Calculated properties

r2SCAN predicts that a nearest-neighbor Ca_{Hf}–Sr_{Hf} pair in monoclinic hafnium(IV) oxide in P21/c, No. 14 (remark: the host may rearrange around Ca_Hf–Sr_Hf(0); the host may rearrange around Ca_Hf(0); the host may rearrange around Sr_Hf(0)) has a complex binding energy (Ca_{Hf}× + Sr_{Hf}× → (Ca_{Hf}-Sr_{Hf})×, positive = bound) of 0.91 eV.